{"compound": "Ti-Pt compound TiPt7", "space_group": "I4/mmm", "method": "SG4", "average DOS within approximately ±0.2 eV of the Fermi level [states/eV per atom]": 0.897}
{"compound": "ruthenium boride (RuB2)", "system": "(110)-oriented slab, about 7 Å thick, with C for the outermost B", "method": "r2SCAN meta-GGA", "E_vac − E_F [eV]": 5.45}